Within r²SCAN+U+rVV10, LiTl3Mn2Cl8 (space group P-3m1) is found to have a mean spins with what they induce (Mn) of 5 μB.
K2MnP2O8 (space group P-3) was studied in r²SCAN+U, where its mean spins with what they induce (Mn) equals 3 μB.
MnCuRbS2 (space group I-4m2) was studied in r2SCAN, where its mean spins with what they induce (Mn) equals 4.79 μB.
Within r2SCAN, FeZnO3 (space group P-1) is found to have a mean spins with what they induce (Fe) of 3.82 μB.
Within r2SCAN, OsAlCaO6 (space group P-31c) is found to have a mean spins with what they induce (Os) of 0.99 μB.
Within r²SCAN+U, Ni2FeO5B (space group Pbam) is found to have a mean spins with what they induce (Fe) of 5 μB.
Within r²SCAN+rVV10, C6H14ClGdN10O7 (space group P-1) is found to have a mean spins with what they induce (Gd) of 7 μB.
MoSrF5 (space group C2/c) was studied in r²SCAN+U, where its mean spins with what they induce (Mo) equals 3 μB.
Within r2SCAN, Al3VTi2 (space group Cmmm) is found to have a mean spins with what they induce (V) of 1.06 μB.
Within r2SCAN, BaYB2O6 (space group R-3) is found to have a mean spins with what they induce (O) of 0.17 μB.
Within r²SCAN+U, MnP2O8 (space group C2/c) is found to have a mean spins with what they induce (Mn) of 3 μB.
K3LiIrO4 (space group C2/c) was studied in r2SCAN, where its mean spins with what they induce (Ir) equals 3 μB.